Relaxed structures from a DFT study of Pt(MeCp)Me3 adsorbed on hydroxylated wurtzite ZnO(10-10), with 3.0 terminal OH, 3.0 bridging OH and 3.0 H2O per nm²

They can include metastable forms and reference structures, such as a clean host or a free molecule. Learned potentials proposed many of the starting structures, and made any amorphous part.

A slab (C9H48O80PtZn64), relaxed in r2SCAN+rVV10 with the first 88 atoms held:
202
Lattice="12.9027 0 0 0 10.3924 0 0 0 35" pbc="T T F"
H 1.854 4.167 5.003
H 8.318 4.17 5.008
H 1.847 9.373 5
H 8.319 9.37 5.009
H 6.069 4.037 5.57
H 12.515 4.037 5.569
H 6.075 9.238 5.571
H 12.517 9.236 5.568
O 1.286 4.003 5.761
O 5.088 4.026 5.765
O 7.744 4.007 5.762
O 11.533 4.026 5.764
O 1.282 9.206 5.76
O 5.092 9.226 5.764
O 7.747 9.205 5.763
O 11.533 9.224 5.76
H 4.942 3.122 6.176
H 11.389 3.121 6.174
H 4.946 8.321 6.171
H 11.388 8.32 6.169
H 1.544 2.453 6.562
H 7.999 2.456 6.565
H 1.546 7.647 6.561
H 8.002 7.651 6.565
O 4.84 1.925 7.349
O 11.291 1.925 7.347
Zn 1.596 5.087 7.326
Zn 8.048 5.091 7.327
O 4.841 7.121 7.347
O 11.292 7.121 7.347
Zn 1.595 10.286 7.326
Zn 8.048 10.287 7.33
Zn 4.858 0.016 7.388
Zn 11.307 0.016 7.384
O 1.598 1.899 7.387
O 8.049 1.902 7.389
Zn 4.857 5.213 7.388
Zn 11.308 5.212 7.388
O 1.599 7.095 7.386
O 8.051 7.097 7.39
Zn 3.285 2.573 8.286
Zn 6.37 2.577 8.334
Zn 9.738 2.574 8.288
Zn 12.822 2.575 8.333
O 3.223 4.545 8.29
O 9.675 4.546 8.292
Zn 3.287 7.769 8.285
Zn 6.372 7.772 8.333
Zn 9.739 7.77 8.288
Zn 12.823 7.772 8.332
O 3.223 9.742 8.289
O 9.676 9.742 8.292
O 0.008 4.541 8.365
O 6.46 4.542 8.366
O 0.007 9.737 8.365
O 6.46 9.737 8.367
O 3.217 1.942 10.145
O 9.669 1.943 10.146
O 3.217 7.139 10.144
O 9.669 7.139 10.147
O 0 1.941 10.18
O 6.451 1.942 10.181
Zn 0.002 5.164 10.217
Zn 3.221 5.161 10.169
Zn 6.453 5.164 10.218
Zn 9.673 5.161 10.171
O 0 7.138 10.18
O 6.451 7.138 10.181
Zn 0.001 10.359 10.217
Zn 3.221 10.357 10.169
Zn 6.452 10.36 10.218
Zn 9.673 10.357 10.171
Zn 1.617 2.58 11.08
Zn 4.825 2.575 11.082
Zn 8.068 2.58 11.08
Zn 11.278 2.576 11.082
O 1.624 4.546 11.136
O 4.824 4.545 11.131
O 8.075 4.546 11.136
O 11.277 4.545 11.132
Zn 1.617 7.777 11.079
Zn 4.826 7.771 11.081
Zn 8.068 7.777 11.08
Zn 11.279 7.772 11.082
O 1.623 9.742 11.136
O 4.824 9.74 11.131
O 8.075 9.743 11.136
O 11.276 9.74 11.132
O 1.599 1.962 12.952
O 4.841 1.959 12.956
O 8.047 1.963 12.952
O 11.296 1.96 12.955
Zn 1.608 5.192 12.988
Zn 4.839 5.184 12.983
Zn 8.057 5.19 12.99
Zn 11.293 5.185 12.983
O 1.598 7.161 12.953
O 4.843 7.157 12.958
O 8.046 7.159 12.953
O 11.293 7.157 12.956
Zn 1.609 10.386 12.99
Zn 4.84 10.379 12.983
Zn 8.058 10.386 12.989
Zn 11.295 10.381 12.983
Zn 3.218 2.583 13.878
Zn 6.447 2.582 13.915
Zn 9.669 2.586 13.871
Zn 12.901 2.58 13.914
O 0.003 4.558 13.925
O 3.22 4.556 13.903
O 6.45 4.56 13.927
O 9.674 4.557 13.899
Zn 3.218 7.779 13.877
Zn 6.449 7.773 13.924
Zn 9.666 7.778 13.878
Zn 12.898 7.778 13.914
O 0.003 9.756 13.93
O 3.222 9.752 13.907
O 6.451 9.751 13.925
O 9.675 9.751 13.896
O 3.212 1.957 15.726
O 9.667 1.957 15.716
Zn 3.298 5.193 15.747
Zn 9.749 5.194 15.746
O 3.209 7.159 15.727
O 9.659 7.16 15.726
Zn 9.759 10.386 15.739
O 6.44 1.958 15.789
O 12.899 1.964 15.792
Zn 6.382 5.191 15.788
Zn 12.833 5.191 15.782
O 6.446 7.166 15.806
O 12.892 7.164 15.791
Zn 3.303 10.385 15.752
Zn 6.38 10.379 15.782
Zn 12.833 10.384 15.789
Zn 8.071 2.516 16.744
Zn 4.817 2.636 16.702
Zn 11.266 2.638 16.692
O 1.617 4.515 16.689
O 4.829 4.543 16.734
O 8.067 4.507 16.666
O 11.284 4.546 16.73
Zn 4.813 7.823 16.714
Zn 11.261 7.828 16.705
O 1.62 9.714 16.695
O 4.835 9.736 16.748
O 8.077 9.707 16.672
O 11.283 9.739 16.742
Zn 1.621 2.508 16.758
Zn 1.615 7.708 16.754
Zn 8.074 7.698 16.788
H 1.66 5.067 17.513
H 8.125 5.071 17.493
H 1.668 10.269 17.519
H 8.128 10.267 17.489
H 4.712 0.544 17.9
H 11.179 0.553 17.907
H 4.704 5.73 17.917
H 11.196 5.742 17.915
O 1.926 1.43 18.328
O 4.577 1.445 18.323
O 8.392 1.446 18.306
O 11.032 1.456 18.321
O 8.399 6.52 18.282
O 1.9 6.623 18.323
O 4.539 6.632 18.325
O 11.028 6.641 18.329
H 3.595 1.464 18.52
H 10.042 1.48 18.489
H 3.55 6.638 18.498
H 10.033 6.625 18.484
H 6.458 9.63 18.954
H 1.354 1.597 19.081
H 7.855 1.617 19.087
H 7.878 6.714 19.069
H 1.324 6.787 19.075
H 9.118 9.839 19.525
C 7.002 9.083 19.711
C 8.403 9.202 20.023
H 6.237 1.654 20.612
H 5.412 7.811 20.604
C 6.444 8.125 20.591
C 8.698 8.308 21.086
H 10.535 7.238 21.17
H 7.878 2.011 21.256
C 6.909 1.551 21.469
C 7.484 7.652 21.455
H 10.683 8.95 21.559
C 10.044 8.073 21.677
Pt 7.175 9.939 21.852
H 7.383 6.899 22.221
H 6.464 2.066 22.319
H 4.68 0.051 22.495
H 9.978 7.834 22.738
H 9.321 0.289 23.139
C 5.541 10.134 23.089
C 8.287 0.165 23.467
H 5.34 9.164 23.548
H 5.716 0.476 23.874
H 7.928 1.11 23.872
H 8.239 9.795 24.247

A slab (C9H48O80PtZn64), relaxed in r2SCAN+rVV10 with the first 88 atoms held:
202
Lattice="12.9027 0 0 0 10.3924 0 0 0 35" pbc="T T F"
H 1.854 4.167 5.003
H 8.318 4.17 5.008
H 1.847 9.373 5
H 8.319 9.37 5.009
H 6.069 4.037 5.57
H 12.515 4.037 5.569
H 6.075 9.238 5.571
H 12.517 9.236 5.568
O 1.286 4.003 5.761
O 5.088 4.026 5.765
O 7.744 4.007 5.762
O 11.533 4.026 5.764
O 1.282 9.206 5.76
O 5.092 9.226 5.764
O 7.747 9.205 5.763
O 11.533 9.224 5.76
H 4.942 3.122 6.176
H 11.389 3.121 6.174
H 4.946 8.321 6.171
H 11.388 8.32 6.169
H 1.544 2.453 6.562
H 7.999 2.456 6.565
H 1.546 7.647 6.561
H 8.002 7.651 6.565
O 4.84 1.925 7.349
O 11.291 1.925 7.347
Zn 1.596 5.087 7.326
Zn 8.048 5.091 7.327
O 4.841 7.121 7.347
O 11.292 7.121 7.347
Zn 1.595 10.286 7.326
Zn 8.048 10.287 7.33
Zn 4.858 0.016 7.388
Zn 11.307 0.016 7.384
O 1.598 1.899 7.387
O 8.049 1.902 7.389
Zn 4.857 5.213 7.388
Zn 11.308 5.212 7.388
O 1.599 7.095 7.386
O 8.051 7.097 7.39
Zn 3.285 2.573 8.286
Zn 6.37 2.577 8.334
Zn 9.738 2.574 8.288
Zn 12.822 2.575 8.333
O 3.223 4.545 8.29
O 9.675 4.546 8.292
Zn 3.287 7.769 8.285
Zn 6.372 7.772 8.333
Zn 9.739 7.77 8.288
Zn 12.823 7.772 8.332
O 3.223 9.742 8.289
O 9.676 9.742 8.292
O 0.008 4.541 8.365
O 6.46 4.542 8.366
O 0.007 9.737 8.365
O 6.46 9.737 8.367
O 3.217 1.942 10.145
O 9.669 1.943 10.146
O 3.217 7.139 10.144
O 9.669 7.139 10.147
O 0 1.941 10.18
O 6.451 1.942 10.181
Zn 0.002 5.164 10.217
Zn 3.221 5.161 10.169
Zn 6.453 5.164 10.218
Zn 9.673 5.161 10.171
O 0 7.138 10.18
O 6.451 7.138 10.181
Zn 0.001 10.359 10.217
Zn 3.221 10.357 10.169
Zn 6.452 10.36 10.218
Zn 9.673 10.357 10.171
Zn 1.617 2.58 11.08
Zn 4.825 2.575 11.082
Zn 8.068 2.58 11.08
Zn 11.278 2.576 11.082
O 1.624 4.546 11.136
O 4.824 4.545 11.131
O 8.075 4.546 11.136
O 11.277 4.545 11.132
Zn 1.617 7.777 11.079
Zn 4.826 7.771 11.081
Zn 8.068 7.777 11.08
Zn 11.279 7.772 11.082
O 1.623 9.742 11.136
O 4.824 9.74 11.131
O 8.075 9.743 11.136
O 11.276 9.74 11.132
O 1.596 1.963 12.95
O 4.844 1.961 12.959
O 8.048 1.964 12.953
O 11.293 1.959 12.955
Zn 1.607 5.191 12.988
Zn 4.842 5.183 12.985
Zn 8.058 5.19 12.99
Zn 11.291 5.185 12.984
O 1.597 7.159 12.951
O 4.844 7.156 12.956
O 8.05 7.159 12.952
O 11.294 7.156 12.957
Zn 1.606 10.387 12.987
Zn 4.843 10.38 12.983
Zn 8.06 10.387 12.989
Zn 11.291 10.379 12.984
Zn 3.215 2.586 13.87
Zn 6.451 2.582 13.92
Zn 9.668 2.584 13.876
Zn 12.898 2.581 13.913
O 0.002 4.559 13.928
O 3.22 4.558 13.902
O 6.452 4.559 13.932
O 9.673 4.557 13.903
Zn 3.217 7.779 13.871
Zn 6.451 7.776 13.916
Zn 9.669 7.78 13.877
Zn 12.9 7.776 13.917
O 0.002 9.753 13.926
O 3.22 9.751 13.896
O 6.454 9.755 13.929
O 9.673 9.753 13.904
O 3.198 1.958 15.717
O 9.663 1.959 15.722
Zn 3.298 5.195 15.748
Zn 9.751 5.195 15.749
O 3.21 7.158 15.721
O 9.663 7.159 15.723
Zn 3.293 10.386 15.739
O 6.448 1.97 15.803
O 12.896 1.964 15.788
Zn 6.382 5.183 15.796
Zn 12.831 5.187 15.787
O 6.449 7.158 15.792
O 12.899 7.159 15.794
Zn 6.389 10.389 15.787
Zn 9.754 10.387 15.752
Zn 12.834 10.384 15.784
Zn 4.799 2.628 16.684
Zn 11.267 2.632 16.699
O 1.618 4.516 16.695
O 4.824 4.538 16.735
O 8.074 4.514 16.689
O 11.282 4.541 16.735
Zn 4.818 7.835 16.687
Zn 11.267 7.828 16.703
O 1.618 9.71 16.691
O 4.83 9.742 16.72
O 8.07 9.715 16.693
O 11.287 9.736 16.733
Zn 1.613 2.51 16.758
Zn 8.081 2.508 16.768
Zn 1.622 7.703 16.759
Zn 8.071 7.71 16.763
H 1.668 5.073 17.517
H 8.124 5.073 17.511
H 1.665 10.265 17.514
H 8.13 10.265 17.52
H 4.71 0.522 17.883
H 11.208 0.547 17.918
H 11.187 5.741 17.913
H 4.755 5.766 17.929
O 1.913 1.427 18.324
O 4.556 1.424 18.301
O 8.425 1.418 18.32
O 11.053 1.45 18.324
O 1.94 6.622 18.327
O 8.405 6.627 18.313
O 11.042 6.644 18.326
O 4.595 6.672 18.322
H 3.572 1.436 18.492
H 10.062 1.449 18.501
H 3.611 6.674 18.512
H 10.056 6.658 18.512
H 6.322 3.099 18.821
H 1.337 1.586 19.077
H 7.923 1.587 19.125
H 7.824 6.715 19.074
H 1.368 6.787 19.081
H 3.638 4.215 19.225
C 6.448 3.743 19.676
H 8.667 4.04 19.813
C 7.679 4.255 20.195
C 3.923 4.009 20.26
H 3.67 2.965 20.46
C 5.377 4.269 20.465
H 3.319 4.641 20.912
H 7.685 0.555 21.02
H 4.981 1.094 21.181
C 7.382 5.073 21.311
H 9.028 1.661 21.421
C 5.955 5.073 21.481
C 8.046 1.3 21.734
Pt 6.741 2.894 21.821
H 8.097 5.604 21.92
C 5.314 1.455 22.157
H 5.405 5.62 22.232
H 5.698 0.617 22.738
H 8.141 0.819 22.707
H 4.479 1.91 22.694
C 7.076 2.849 23.853
H 8.135 3.023 24.048
H 6.787 1.891 24.285
H 6.485 3.64 24.317
